Computed values

Calculations on a substitutional osmium impurity at the gallium site in monoclinic indium gallium zinc oxide (InGaZnO$_4$) (No. 10) (Ga and Zn ordered in rows, charge +2, spin 1/2, about Cs symmetry, nucleus: O with 1 Ga at 1.93 Å, 2 Zn at 2.05 Å and 1 Os at 2.06 Å, 2.06 Å from the atom with the most spin) with r²SCAN on HSE06 geometries yield a ¹⁷O C$_Q$ of -2.07 MHz and an integrated spin magnetization in the atom's Voronoi volume of 0.024 electrons.